At the DFT-HSE06 level, an N atom (bonded to 2 Si at 1.76 to 1.77 Å and 1 Ga at 1.97 Å; 2.6 Å from the defect's centre; 1.1 Å into the amorphous Si3N4 from the interface at the Ga face (0001) of GaN) at an N dangling bond (backed by two Si and one Ga) (charge 0; spin moment 1 μB; 1.2 Å into the amorphous Si3N4 from the interface at the Ga face (0001) of GaN) in a stack of Si$_{3}$N$_{4}$ on polar-face GaN (remark: one small model of the interface; the carrier is trapped on other atoms nearby) shows a ground-state IAO charge of N of -0.78 e.

According to rev-vdW-DF2, the band of the in-plane vibration of H bonded to three Mo (the highest in wavenumber of 3 such; one mode per cell) at the reacting site before the step SiH2* → SiH* + H* (earlier: SiH4 dissociates at its bond to H, then the fragment gives H to the face) on clean Mo(110) (1.1 nm² supercell) (remark: such values missed their lab check in r2SCAN+rVV10) has a wave number (harmonic) of 888 cm⁻¹.

At the DFT (LDA) level, wurtzite-structure GaN with 33.3% of its cation sites occupied by Lu ((0001) film, 0% biaxial strain, Ga$_{32}$Lu$_{16}$N$_{48}$ SQS cell, homogeneous polarization switching via the h-BN-like structure) (remark: not checked against measurements) shows a transition-state energy for polarization switching, relative to the initial polar state of 338.0 meV per formula unit, an energy of the polarization-reversed state with respect to the starting state, for a fixed dopant arrangement of 1.5 meV per formula unit and a P$_{sp}$ (half the switching charge along c) of 113.8 μC/cm2.

According to HISS, defect complex of an oxygen vacancy and an added nitrogen atom near the a-Al$_{2}$O$_{3}$/a-InGaZnO$_{4}$ heterointerface (1.6 Å into the a-InGaZnO$_{4}$ from interface 2) (remark: one site in one model; the glass itself may hold the carrier; includes a wider rearrangement of the stack; an unsure charge correction; the same calculation in HSE06 missed its lab check) has a trap energy E$_{T}$ − E$_{V}$ for the +4/-1 transition, with respect to the a-InGaZnO$_{4}$ valence band of 2.69 eV.

At the ωB97X-D3(BJ) level, gaseous ScCl3(PMe3)⁻ (doublet, anion of: trichloro(trimethylphosphine)scandium) shows a min. Sc-Cl distance (centre to ligand) of 2.422 Å, a longest center-to-ligand Sc–Cl distance of 2.455 Å, an interatomic distance d(Sc-P) of 2.649 Å, a smallest angle subtended at scandium by two bonded chlorine atoms of 113 deg, a maximum Cl-Sc-Cl angle of 126 deg and a smallest chlorine–scandium–phosphorus angle of 82 deg.

According to DFT-r2SCAN, chromium at the (11-21)[1-100] symmetric tilt grain boundary in hcp ruthenium (A = 0.84 nm² per solute) (remark: this method missed its lab check) has an impurity segregation energy from substitutional solution in bulk ruthenium, energetically most favourable site (negative if bound) of -0.24 eV.

According to harmonic transition-state theory on rev-vdW-DF2, the surface reaction Si$_{2}$H$_{6}$* + F* ⟶ SiH$_{3}$SiH$_{2}$* + HF* over Si-terminated TaSi$_{2}$(10-12) with 15.7 nm⁻² of preadsorbed F (1.53 nm² surface supercell) (remark: this method missed its lab check on clean surfaces' barriers; the surface itself rearranges; the layer rearranges into a lower form than its reference; it may split as it lands; the layer rearranges into a higher form than its reference, and a lower one may exist; the layer has a lower arrangement that the search missed; the search may have missed a lower arrangement of the layer; may include a further rebuilding of the surface) has a log10 of the forward rate constant in site⁻¹ s⁻¹ at 200 °C and unit coverages of -16.7, a log10 of the forward rate constant in site⁻¹ s⁻¹ at 300 °C and unit coverages of -11.5 and a log10 of the forward rate constant in site⁻¹ s⁻¹ at 400 °C and unit coverages of -7.8.

According to PBE0-D3(BJ)/SMD//B3LYP-D4, H$_{2}$O$_{2}$ cleavage of the Sc-N bond in ScF$_{2}$(H$_{2}$O)-NHSc(OH)$_{2}$(H$_{2}$O), a cluster model of ScN, in aqueous solution, with the O-O bond of H$_{2}$O$_{2}$ left intact (extra explicit H2O: 3, etchant: 1 mol/L, path: alternative to lowest found, mechanism: metal binds incoming group first) (remark: this method missed its lab check; the metal has fewer neighbors than in many solids, so may react far more easily than its film; the metal may hold too few waters; ωB97M-V's barriers on metals are below measured ones; forms with a further bridge, which can be much lower, were left out) has a maximum Gibbs energy rise from the reactants or any minimum to a later transition state at 25 °C of 58.0 kJ/mol.

According to DFT-r2SCAN, a Ga atom (bonded to 5 O; 3.78 Å from the defect) at interstitial H (charge +1; as a hydroxyl; nearest metals Ga at 2.4 Å, Zn at 2.6 Å, Zn at 2.7 Å, In at 2.7 Å and Ga at 3.0 Å) in amorphous oxide with a metal composition of In:Ga:Zn = 2:1:3 (remark: such values missed their lab check; a learned potential made the glass) has a gallium-71 quadrupolar coupling C_Q of 9.2 MHz and an electric field gradient asymmetry parameter of 0.72.

According to r2SCAN+rVV10, an isolated slab with 6 metal-atom layers built from bulk ferroelectric Pca21 ZrO$_{2}$ in the (010) orientation (polarization ∥ c, clean 2 × 1 supercell (54 Å²), 1 Ge in place of Zr, outermost cation layer) (remark: not checked against measurements) has a mean change on doping in the bond vectors of cation layer 1, counted from the face near the dopants of 0.17 Å, a mean change on doping in the bond vectors of cation layer 2, counted from the face near the dopants of 0.13 Å, a mean change on doping in the bond vectors of cation layer 3, counted from the face near the dopants of 0.04 Å, a mean change on doping in the bond vectors of cation layer 4, counted from the face near the dopants of 0.02 Å, a mean change on doping in the bond vectors of cation layer 5, counted from the face near the dopants of 0.01 Å and a mean change on doping in the bond vectors of cation layer 6, counted from the face near the dopants of 0.00 Å.

At the DFT-HSE06 level, a Nb-for-Sc substitution in ordered Sc$_{0.125}$Al$_{0.875}$N (Cm) (ordered structure, atoms exchanged with the bulk elements) (remark: a hybrid suits this metal reservoir poorly; not checked against measurements) shows a ΔH$_{f}$ (E$_{F}$ = E$_{VBM}$ + E$_{g}$/2) of 2.33 eV, a thermodynamically stable charge state at E$_{F}$ = E$_{VBM}$ + E$_{g}$/2 of 2 e, an E$_{form}$ at the VBM (q = +2) of -3.01 eV, an E$_{form}$ at the VBM (q = +1) of 0.03 eV, an E$_{form}$ at the VBM (q = 0) of 3.83 eV and an E$_{form}$ at the VBM (q = -1) of 8.96 eV.

According to HISS, an O vacancy near the interface of orthorhombic HfO2(100) on amorphous Al2O3 (0.1 Å into the amorphous Al2O3 from interface 2, at a site bonded to 2 Al + 2 Hf) (remark: one site in one model; a lower structure may be missing; the same calculation in HSE06 missed its lab check) has an effective Hubbard correlation energy U of the defect at charge +1 of -0.31 eV.

According to DD-PBE0 on HSE06 geometries, a defect pair of a P-for-N substitution and a B-for-Ga substitution in gallium mononitride (charge +1, spin 1/2, about Cs symmetry, nucleus: Ga with 4 N at 1.93 to 2.00 Å, 4.37 Å from the atom with the most spin, mean of 2 alike) (remark: this charge is never the stable one) has a C$_{Q}$(⁶⁹Ga) of 12.0 MHz and a Voronoi spin population of the atom of 0.003 electrons.

At the PBE0-D3(BJ)//ωB97X-D3(BJ) level, the reactant complex (RC) for the abstraction IrH(CO)$_{4}$(g) + NH$_{2}$(g) → Ir(CO)$_{4}$(g) + NH$_{3}$(g) (spin doublet) (remark: not checked against measurements; strong spin-orbit coupling is left out) shows an enthalpy minus the summed enthalpies of the isolated reactants, all at 298 K of -7.4 kJ/mol.

According to r2SCAN+rVV10, the band of the antisymmetric Hf-N stretch of N bonded to two C and Hf (mixed with the rock of CH3 bonded to N; skeletal bend at N bonded to two C and Hf; 2 modes per cell) at the reacting site after the step O-H* + Hf(NMe2)4 → O-Hf(NMe2)3* + HNMe2 on AlN(10-10), with one OH on each top Al and one H on each top N (0.9 nm² cell) (remark: not checked against measurements; noisy force constants; the product may have lower forms) has an infrared band strength per cell for out-of-plane polarisation of 3.3 km/mol.

At the DFT-HSE06 level, Ni on Hf's site in HfSiO4 (I41/amd) (net spin 3 μB at charge -1 and 2 μB at charge -2) (remark: such energies were too low in their lab check) shows a vertical luminescence energy for conduction-band electron capture, initial defect charge -1 of 4.57 eV, a vertical optical transition energy for electron ionization at q = -2 of 6.47 eV, a vertical optical emission energy, defect to valence band, charge -2 before capture of 0.77 eV and an optical ionization energy (vertical) for hole detrapping from charge -1 of 2.68 eV.